DFT results

- am-InGaZnO4, In atom (bonded to 6 O; 2.44 Å from the defect) at interstitial H (charge +1; as a hydroxyl; nearest metals In at 2.4 Å, Zn at 2.5 Å, Zn at 2.6 Å, In at 2.6 Å and Ga at 2.7 Å): r2SCAN (remark: not checked against measurements; a learned potential made the glass; without the cell's charged background, about 0.2 eV higher per unit of positive charge; with the core hole its sign may differ) initial-state In 1s binding-energy shift (relative to its element's mean in the defect-free film) -0.07 eV, initial-state In 1s binding-energy shift (relative to the same atom without the defect) 0.23 eV